Calculated properties

- adsorbate-free GaAs(110), etch step *GaCl + HCl(g) → *GaCl-Cl + H (on 1 As), where Cl is shared with Ga (HCl splitting its H-Cl bond; once the site has reacted with 1 HCl), 1.35 nm² cell: r2SCAN+rVV10 (remark: the molecule first splits at other atoms; the saddle covers only a later part of the step) Ga-Cl distance at the transition state (a bond that the reaction forms) 2.84 Å, Cl-H distance at the transition state (a bond that the reaction breaks) 3.03 Å
- GaN(0001), with three Cl for every four top Ga atoms, etch step *GaCl2 + HCl(g) → *GaCl2-Cl + H (on 1 N), where Cl is shared with Ga and Ga (HCl splitting its H-Cl bond), 1.05 nm² cell: r2SCAN+rVV10 (remark: the polar slab has an unscreened field; the saddle covers only a later part of the step) Ga-Cl distance at the transition state (a bond that the reaction forms) 2.60 Å, Cl-H distance at the transition state (a bond that the reaction breaks) 1.51 Å, lower bound on the transition state's imaginary frequency 933 cm-1